DFT results

1. polar orthorhombic (Pca21) Hf0.5Zr0.5O2 with Tb on 6.25% of the cation sites and compensating vacancies on 1.56% of the O sites, stress-free, one quasi-random Hf15Zr15Tb2O63 cell, single domain, axis 1 the long one and 3 along the polarization as counted from fluorite: DFT (LDA) (remark: not checked against measurements) elastic stiffness coefficient c44 (Voigt notation) 85 GPa, elastic stiffness coefficient c55 (Voigt notation) 85 GPa, elastic stiffness coefficient c66 (Voigt notation) 120 GPa
2. Pca2₁ ZrO2 with 6.25% Sn on the cation sites, (111) thin film under 0% epitaxial strain, equal biaxial, one Zr30Sn2O64 SQS supercell, single-domain, Cartesian 1 along the longest lattice vector of the polar cell, 3 along +P with fluorite as the zero of polarization: DFT (r2SCAN) (remark: not checked against measurements) elastic stiffness coefficient c44 (Voigt notation) 85 GPa, elastic stiffness coefficient c55 (Voigt notation) 73 GPa, elastic stiffness coefficient c66 (Voigt notation) 116 GPa
3. Pca2₁ HfO2 with Sr on 3.12% and W on 3.12% of the cation sites, unstressed, one Hf30SrWO64 special quasi-random structure, single-domain, long axis labelled 1, positive 3 along the polarization relative to the fluorite parent phase: r²SCAN+rVV10 (remark: not checked against measurements) elastic stiffness coefficient c44 (Voigt notation) 94 GPa, elastic stiffness coefficient c55 (Voigt notation) 91 GPa, elastic stiffness coefficient c66 (Voigt notation) 133 GPa
4. Pca2₁ HfO2 with Y on 6.25% and V on 6.25% of the cation sites, unstressed, one Hf28Y2V2O64 special quasi-random structure, single-domain, long axis labelled 1, positive 3 along the polarization relative to the fluorite parent phase: DFT (r2SCAN) (remark: not checked against measurements) elastic stiffness coefficient c44 (Voigt notation) 75 GPa, elastic stiffness coefficient c55 (Voigt notation) 57 GPa, elastic stiffness coefficient c66 (Voigt notation) 95 GPa
5. polar o-ZrO2 with 6.25% of the cations replaced by Nd and 1.56% of the O sites left vacant as compensation, (001) thin film under 0% epitaxial strain, equal biaxial, one Zr30Nd2O63 SQS supercell, single-domain, Cartesian 1 along the longest lattice vector of the polar cell, 3 along +P with fluorite as the zero of polarization: DFT-PBEsol (remark: not checked against measurements) elastic stiffness coefficient c44 (Voigt notation) 76 GPa, elastic stiffness coefficient c55 (Voigt notation) 72 GPa, elastic stiffness coefficient c66 (Voigt notation) 103 GPa
6. Pca2₁ Hf0.5Zr0.5O2 with Y on 3.12% and P on 3.12% of the cation sites, unstressed, one Hf15Zr15YPO64 special quasi-random structure, single-domain, long axis labelled 1, positive 3 along the polarization relative to the fluorite parent phase: hybrid DFT (HSE06) (remark: not checked against measurements) elastic stiffness coefficient c44 (Voigt notation) 87 GPa, elastic stiffness coefficient c55 (Voigt notation) 71 GPa, elastic stiffness coefficient c66 (Voigt notation) 111 GPa
7. polar orthorhombic (Pca21) Hf0.5Zr0.5O2 with Y on 6.25% of the cation sites and P on 6.25% of the cation sites, stress-free, one quasi-random Hf14Zr14Y2P2O64 cell, single domain, axis 1 the long one and 3 along the polarization as counted from fluorite: DFT-PBEsol (remark: not checked against measurements) elastic stiffness coefficient c44 (Voigt notation) 73 GPa, elastic stiffness coefficient c55 (Voigt notation) 63 GPa, elastic stiffness coefficient c66 (Voigt notation) 94 GPa
8. Pca21-phase Hf0.5Zr0.5O2 doped with 6.25% Gd and 3.12% Ge (cation-site basis) and containing 1.56% compensating O vacancies (O-site basis), unstressed, one Zr15Hf14Gd2GeO63 special quasi-random structure, single-domain, long axis labelled 1, positive 3 along the polarization relative to the fluorite parent phase: DFT-PBEsol (remark: not checked against measurements) elastic stiffness coefficient c44 (Voigt notation) 66 GPa, elastic stiffness coefficient c55 (Voigt notation) 61 GPa, elastic stiffness coefficient c66 (Voigt notation) 104 GPa
9. Pca2₁ Hf0.5Zr0.5O2 with Sr on 6.25% and Nb on 12.5% of the cation sites, unstressed, one Hf13Zr13Nb4Sr2O64 special quasi-random structure, single-domain, long axis labelled 1, positive 3 along the polarization relative to the fluorite parent phase: DFT-PBEsol (remark: not checked against measurements) elastic stiffness coefficient c44 (Voigt notation) 73 GPa, elastic stiffness coefficient c55 (Voigt notation) 69 GPa, elastic stiffness coefficient c66 (Voigt notation) 101 GPa
10. Pca2₁ HfO2 with 6.25% Sn on the cation sites, (001) thin film under 0% epitaxial strain, equal biaxial, one Hf30Sn2O64 SQS supercell, single-domain, Cartesian 1 along the longest lattice vector of the polar cell, 3 along +P with fluorite as the zero of polarization: DFT-PBEsol (remark: not checked against measurements) elastic stiffness coefficient c44 (Voigt notation) 91 GPa, elastic stiffness coefficient c55 (Voigt notation) 86 GPa, elastic stiffness coefficient c66 (Voigt notation) 130 GPa
11. polar o-ZrO2 with 6.25% of the cations replaced by Eu and 1.56% of the O sites left vacant as compensation, unstressed, one Zr30Eu2O63 special quasi-random structure, single-domain, long axis labelled 1, positive 3 along the polarization relative to the fluorite parent phase: hybrid DFT (HSE06) (remark: not checked against measurements) elastic stiffness coefficient c44 (Voigt notation) 76 GPa, elastic stiffness coefficient c55 (Voigt notation) 70 GPa, elastic stiffness coefficient c66 (Voigt notation) 106 GPa
12. Pca2₁ Hf0.5Zr0.5O2 with Y on 12.5% and Mo on 6.25% of the cation sites, unstressed, one Hf13Zr13Y4Mo2O64 special quasi-random structure, single-domain, long axis labelled 1, positive 3 along the polarization relative to the fluorite parent phase: hybrid DFT (HSE06) (remark: not checked against measurements) elastic stiffness coefficient c44 (Voigt notation) 79 GPa, elastic stiffness coefficient c55 (Voigt notation) 57 GPa, elastic stiffness coefficient c66 (Voigt notation) 102 GPa
13. Pca2₁ Hf0.5Zr0.5O2 with Sr on 6.25% and W on 6.25% of the cation sites, unstressed, one Hf14Zr14Sr2W2O64 special quasi-random structure, single-domain, long axis labelled 1, positive 3 along the polarization relative to the fluorite parent phase: DFT-PBEsol (remark: not checked against measurements) elastic stiffness coefficient c44 (Voigt notation) 78 GPa, elastic stiffness coefficient c55 (Voigt notation) 74 GPa, elastic stiffness coefficient c66 (Voigt notation) 109 GPa
14. polar o-phase HfO2 (Pca21, No. 29) with anion-site fractions of 1.56% N and 1.56% H, mechanically free, Hf32O62NH cell, monodomain, long axis as 1, polarization as 3, sign of P taken from the fluorite reference: DFT-PBEsol (remark: not checked against measurements) elastic stiffness coefficient c44 (Voigt notation) 88 GPa, elastic stiffness coefficient c55 (Voigt notation) 92 GPa, elastic stiffness coefficient c66 (Voigt notation) 130 GPa